Computed values

[GGA-PBEsol] Al4RuAgCo4 (P2/m): energy of mixing from Co2AgAl2 and Co2RuAl2 in the R-3m structure = 34.67 meV/atom, Poisson's ratio (Hill average) = 0.333, longitudinal speed of sound in a polycrystal = 5.859 km/s, transverse speed of sound in a polycrystal = 2.935 km/s, elastic Debye temperature = 418.1 K